DFT results

r²SCAN run on Al1 Ga1 Pt2 Y1 in I4̄m2 finished: ε′(633 nm) = -12, imaginary part of the dielectric function at 633 nm = 10
r²SCAN run on Ag6 Mg5 Ni1 in Immm finished: ε′(633 nm) = -17, imaginary part of the dielectric function at 633 nm = 11